Simulation summary

| Crystal | Symmetry | Case | Method | Remark | Energy of substitution [eV] |
|---|---|---|---|---|---|
| Ba2MgAu3Zn4 intermetallic | #115 | Mn_Mg, on 1 of 4 sublattice sites | optB88-vdW | doubtful: it includes the strain energy of another functional's geometry | 1.33 |
| Hf2NiCu3Al2 intermetallic | #156 | Zr_Hf (14-fold site), on 1 of 8 sublattice sites | DFT-PBEsol | - | -0.08 |
| ordered Ge0.5625Si0.4375 | #156 | Sb_Ge (site 6 of 9), on 1 of 27 sublattice sites | PET-OMat-S (machine-learned potential) | - | 0.74 |
| chromium antimony trisulfide | #62 | P_S (next to 2 Cr and 1 Sb), on 1 of 24 sublattice sites | GAM | doubtful: it includes the strain energy of another functional's geometry | 1.89 |